Simulation summary

We ran HSE06 hybrid DFT on Si substituting for Ge in Zr3CuAl3Ge2 (P-62m) (1 in 6) and found that its DOS near EF (about ±0.4 eV) is 0.256 states/eV per atom.

When Mn incorporated on the Al sublattice (Mn_Al) in Al1 Pt3 (P4/mbm, #127) (1/8 substitution) is calculated with HSE06 hybrid DFT, the DOS near EF (about ±0.4 eV) is 0.442 states/eV per atom, the spin polarization ratio near the Fermi energy is 0.96 %, the net spin magnetization integrated over the cell is 5.171 μB and the max. atomic spin moment ms is 4.368 μB.

When LiBaBiI3Cl3 (P1) is calculated with SevenNet-l3i5 (machine-learned potential), the E_form is -1.5 eV atom⁻¹.

We ran HSE06 hybrid DFT on Cl5 Rb2 Tl1 (I4mm, #107) and found that its V/N is 36 Å³ per atom.

We ran DFT (PBEsol) on a Cd1 Hg1 Mg1 Te3(010) slab (Cm, #8) (d_slab = 6.9 Å) and found that its surface energy is 0.3 J m⁻².

When a Cr1 Fe3 Sb4(10-10) slab (P-3m1, #164) (d_slab = 6.8 Å) is calculated with HSEsol, the net magnetization is 1.5 Bohr magnetons per atom.

We ran optB86b-vdW on a Bi1 Rh1 Se1(001) slab (P2_13, #198) (d_slab = 12.6 Å) (remark: doubtful: the gap is so narrow that the bands may be crossed or inverted) and found that its computed E_gap is 0.1 eV.

When Co2 Cu2 Ni3 (Cm, #8) is calculated with r2SCAN meta-GGA, the V/N is 11 Å³ per atom.

We ran r2SCAN meta-GGA on a Ni4 Rh5(001) slab (I4/mmm, #139) (d_slab = 5.5 Å) and found that its DOS near EF (about ±0.2 eV) is 1.353 states/eV per atom, its spin polarization ratio near the Fermi energy is -58.48 % and its max. atomic spin moment ms is 1.075 μB.

We ran DFT (PBEsol) on a neutral Cu vacancy defect (v_Cu) (next to 8 Al and 3 Ru) in Al6 Co1 Cu2 Ru1 (P3m1, #156) (supercell size: 40 atoms) and found that its DOS near EF (about ±0.4 eV) is 0.429 states/eV per atom.

When a (110) film of Ag2 In1 Y1 (thickness ≈ 10 Å, Cu substituted for the outermost Ag) is calculated with HSE06 hybrid DFT, the computed E_gap is 0.0 eV.

When Al5 Cu1 Ni1 Ru3 (Pm, #6) is calculated with DFT-LDA, the computed E_gap is 0.0 eV.

We ran DFT-LDA on neutral Pd on the Sc site (Pd_Sc) in P1 Pd1 Sc1 (Pnma, #62) (24-atom supercell, elemental reference states) (remark: doubtful: it includes the strain energy of another functional's geometry) and found that its formation enthalpy is 3.4 eV.

When B1 Ca1 Ru1 (P4/nmm, #129) is calculated with DFT (PBEsol) (remark: without LO-TO splitting), the highest-frequency Γ mode without LO–TO splitting is 579 cm⁻¹.

When Ti incorporated on the Sc sublattice (Ti_Sc) (site 2 of 3) in B-type Sc2O3 (C2/m, #12) (1/18 substitution) is calculated with HSE06 hybrid DFT (remark: doubtful: it includes the strain energy of another functional's geometry), the ΔE_sub is 1.8 eV.

When As substituting for S (next to 2 Mo and 1 V) in ZrMo2VS8 (Pmm2) (1 in 16) is calculated with HSE06+D3(BJ) (remark: doubtful: it includes the strain energy of another functional's geometry), the ΔE_sub is 2.0 eV.